DFT results

- missing oxygen atom with 2 added fluorine atoms near the interface of o-HfO2(100) on a-SiO2, 0.7 Å into the orthorhombic HfO2 from interface 1: HSE06 hybrid DFT (remark: one site in one model; shallow levels aren't counted; includes a wider rearrangement of the stack) preferred charge state with E_F at the top of the valence band of orthorhombic HfO2 2 e, preferred charge state with E_F at the bottom of the conduction band of orthorhombic HfO2 -2 e